First-principles data

a KLi₂TaSi₄O₁₂(001) slab (space group No. 5) was studied in DFT-r2SCAN, where its ionization potential (IP) equals 5.13 eV.
Within r²SCAN+rVV10, a Ba₂BiAlS₅(011) slab (space group No. 62) is found to have an ionization potential (IP) of 5.03 eV.
a BaTbCuSeS₂(101) slab (space group No. 62) was studied in DFT-r2SCAN (remark: 4f levels left out), where its ionization potential (IP) equals 4.83 eV.
Within DFT-r2SCAN, the (001) facet of BaSO₄ (barium sulphate) (space group No. 141) is found to have an ionization potential (IP) of 6.48 eV.
Within DFT-r2SCAN, the (0001) surface of Rb3GdSc2O6 (space group P63/mcm) is found to have an ionization potential (IP) of 1.10 eV.
Within DFT-r2SCAN, the (010) surface of CaYAlTiO6 (space group Pc) is found to have an ionization potential (IP) of 6.45 eV.
The (001) surface of Ba3In2O6 (space group I4/mmm) was studied in DFT-r2SCAN, where its ionization potential (IP) equals 4.40 eV.
Within DFT-r2SCAN, the (101) surface of DyOF (space group P4/nmm) (remark: 4f levels left out) is found to have an ionization potential (IP) of 6.30 eV.
Within DFT-r2SCAN, a BaCa₂O₃(10-12) slab (space group No. 164) is found to have an ionization potential (IP) of 3.72 eV.
Within r²SCAN+rVV10, the (100) surface of As2Se3 (space group C2/m) is found to have an ionization potential (IP) of 5.29 eV.
The (100) surface of CdSe3I2 (space group P-1) was studied in DFT-r2SCAN, where its ionization potential (IP) equals 6.16 eV.
Within r²SCAN+rVV10, a PbSbTeSeI(100) slab (space group No. 62) is found to have an ionization potential (IP) of 5.31 eV.
The (110) facet of Sn₂O(SO₄) (ditin(II) oxide sulfate) (space group No. 114) was studied in DFT-r2SCAN, where its ionization potential (IP) equals 7.06 eV.
a Cu₃Ge₂Nb₂O₁₂(001) slab (space group No. 2) was studied in r²SCAN+U, where its ionization potential (IP) equals 7.32 eV.
a eulytine-type BGO(110) slab was studied in DFT-r2SCAN, where its ionization potential (IP) equals 6.61 eV.
a CuMg₄O₅(510) slab (space group No. 58) was studied in DFT-r2SCAN, where its ionization potential (IP) equals 4.17 eV.
The (010) surface of CuSi2P3 (space group Cc) was studied in DFT-r2SCAN, where its ionization potential (IP) equals 4.97 eV.
As measured, the (110) surface of GaSb (F-43m) has an ionisation energy of 4.79 eV (single crystal, (110) face, 1x1 surface). Within r²SCAN+rVV10, the (110) facet of GaSb (gallium(III) antimonide) is found to have an ionization potential (IP) of 4.68 eV.
a LuHfTaN₄(102) slab (space group No. 14) was studied in DFT-r2SCAN, where its ionization potential (IP) equals 4.09 eV.
Within DFT-r2SCAN, a Ca₂BeZn₃P₄(22-1) slab (space group No. 12) is found to have an ionization potential (IP) of 4.01 eV.
Within DFT-r2SCAN, a SnGe₂Si(100) slab (space group No. 122) is found to have an ionization potential (IP) of 5.02 eV.
Within DFT-r2SCAN, a ZnPdSe₂(001) slab (space group No. 131) is found to have an ionization potential (IP) of 5.38 eV.
Within DFT-r2SCAN, a MgZnGaSbN₄(010) slab (space group No. 7) is found to have an ionization potential (IP) of 5.07 eV.
Within r²SCAN+rVV10, an Y₂Bi₄O₈Te(001) slab (space group No. 123) is found to have an ionization potential (IP) of 5.11 eV.